Q: What does PBEsol give for hexagonal Al3C5Ti3 (space group P63/mmc) ((0001) in-plane biaxial strain of +1%)?
A: The density of states within about 0.4 eV of the Fermi level is 0.139 states/eV per atom, the energy relative to the unstrained cell is 3.006 meV/atom and the mean in-plane stress, positive in tension is 4.996 GPa.

When Ge3N4 (phase not stated) is measured, the density is 5.25 g/cm³ (300 K).
Q: What does PBEsol give for cubic Ge3N4 (trigermanium tetranitride) (space group I-43d)?
A: The density is 5.755 g/cm³, the mean distance to the nearest neighbour is 1.849 Å, the lattice constant a is 6.812 Å and the mean distance from the Ge site to its 4 nearest neighbours is 1.849 Å.